Calculated properties

Compound	Symmetry	Theory	Remark	Energy of mixing from SnGe2Te3 and SnGe2Se3 in the Cm structure [meV/atom]
Ge$_{2}$SeSnTe$_{2}$	P1, triclinic	r2SCAN meta-GGA	doubtful: it includes the strain energy of another functional's geometry	2.600